Simulation summary

Task: estimate the LAK ΔSCF on r2SCAN geometries result for a Zn atom (with a share of the trapped electrons; neighbours O at 1.91, 2.00 and 2.12 Å; nearest metal In at 2.63 Å; 4.03 Å from the defect) at interstitial H (charge -1; as a hydroxyl; nearest metals Zn at 2.4 Å, In at 2.7 Å, Ga at 3.0 Å, Zn at 3.4 Å and Zn at 4.0 Å) in a-InGaZnO4 at a low density of 4.75 g/cm³ (remark: not checked against measurements; a learned potential made the glass; metals trap two of the electrons, and in HSE06 such forms are almost never as stable as charge +1; includes a lasting rearrangement of the glass; without the cell's charged background, about 0.2 eV higher per unit of positive charge).
Answer: core-level Zn 2p binding-energy shift (relative to its element's mean in the defect-free film) -0.11 eV

Q: What does r2SCAN ΔSCF give for a Zn atom (with a share of the trapped electrons; neighbours O at 1.96, 2.02 and 2.13 Å; nearest metal Zn at 2.54 Å; 1.44 Å from the defect) at an O vacancy (charge 0; the missing O was bonded to 1 In and 3 Zn; nearest metals Zn at 1.4 Å, Zn at 1.8 Å, In at 2.0 Å, Zn at 2.5 Å and Zn at 3.1 Å) in amorphous In-Zn-O with In:Zn = 1:3 (remark: not checked against measurements; a learned potential made the glass; the structure isn't a minimum in HSE06)?
A: The core-level Zn 2p binding-energy shift (relative to its element's mean in the defect-free film) is 0.02 eV.